Calculated properties

formula & system & theory & remark & energy of molecular adsorption, with negative values meaning bound [eV] \\
\hline
amorphous Al$_2$O$_3$ with 7.2 OH/nm² & W(CO)6 adsorbed on a full inhibitor layer of aniline (bound by aniline + OH* → C6H6N* + H2O; 4.5 per nm²), in-plane cell area 1.11 nm² & optB88-vdW//r2SCAN+rVV10 & not checked against measurements; one patch of a glass that a learned potential made; the slab has a lower form & -0.48 \\